r2SCAN+rVV10 with HSE06 band edges predicts that the InNbO₄(010) [P2/c]/BaSb₂O₆(101̄1) [P3̄1m] heterojunction has a valence offset (film less substrate) of 0.367 eV and a conduction offset (film less substrate) of 0.371 eV.
r2SCAN+rVV10 predicts that TiRu(100) [Pm3̄m] deposited on KCl(100) [Fm3̄m] has a shortest distance across of 2.87 Å and an interface dipole of 2.10 eV.
r2SCAN+rVV10 gives YP(100) [Fm3̄m] deposited on SrBiO₃(010) [P2₁/c] a shortest distance across of 1.72 Å and an interface dipole of -0.0111 eV.
HSE06+SOC predicts that the ZnS/AlP interface, pseudomorphic on ZnS(110) has a hole barrier from the first layer into the second of -0.792 eV, a calculated first layer's gap of 3.39 eV and a calculated second layer's gap of 2.02 eV.
r2SCAN+rVV10 gives Cu(100) [Fm3̄m] deposited on Dy₂O₃(110) [Ia3̄] a shortest distance across of 2.00 Å and an interface dipole of 2.23 eV.
r2SCAN+rVV10 with HSE06 band edges gives Im-3m Nb(110) on Fddd Sc2S3(001) (remark: this method failed a lab check: a barrier's change between two metals on one substrate) an electron barrier of 0.212 eV and a hole barrier of 1.72 eV.
r2SCAN+rVV10 predicts that AlTaO₄(010) [Pbcn] deposited on SnO₂(100) [P4₂/mnm], lattice match 2 has a work of separation of 1.21 J/m², a shortest distance across of 1.82 Å and an interface dipole of -0.930 eV.
r2SCAN+rVV10 with HSE06 band edges gives the BAs(110) [F4̄3m]/AlGaAs₂(100) [P4̄m2] [zincblende (110)] heterojunction, lattice match 2 a valence offset (film less substrate) of 0.863 eV and a conduction offset (film less substrate) of 0.867 eV.
r2SCAN+rVV10 predicts that MoTe₂(001) [P2₁/m] deposited on NbB(001) [Cmcm] has a work of separation of 1.23 J/m², a shortest distance across of 2.69 Å and a contact potential of 1.30 eV.
r2SCAN+rVV10 predicts that ZnTe(100) [F4̄3m] deposited on ZnGa₂Te₄(100) [I4̄] has a work of separation of 0.306 J/m², a shortest distance across of 2.75 Å and an interface dipole of 0.870 eV.
r2SCAN+rVV10 predicts that ScTe3 in P21/m has a work of adhesion to MgO(001) by r2SCAN+rVV10 of 0.35 J/m² and an energy of the interface with MgO(001) by r2SCAN+rVV10 of 1.08 J/m².
r2SCAN+rVV10 with HSE06 band edges predicts that the TiNb₃O₆(101̄1) [R3̄]/GaP(110) [F4̄3m] heterojunction has a valence offset (film less substrate) of -0.136 eV and a conduction offset (film less substrate) of -1.00 eV.
r2SCAN+rVV10 with HSE06 band edges predicts that monolayer PtS₂ stacked on monolayer BiI₃ (remark: this method failed a lab check: barrier for holes) has a hole barrier from the lower sheet into the upper of 0.0357 eV.
r2SCAN+rVV10 with HSE06 band edges predicts that the PdSe(001) [P4₂/mbc]/InGaP₂(100) [P4̄m2] [zincblende (110)] heterojunction has a valence offset (film less substrate) of -0.257 eV and a conduction offset (film less substrate) of -1.13 eV.
r2SCAN+rVV10 predicts that I4/mcm W5Si3(110) on Pbam Bi2Al4O9(100), fit 2 has a shortest distance across of 1.73 Å and an interface dipole of 2.09 eV.
r2SCAN+rVV10 gives MoO₂(100) [P4₂/mnm] deposited on Y₃TaO₇(110) [C222₁] (remark: this method failed a lab check: work of separation) a work of separation of 1.86 J/m².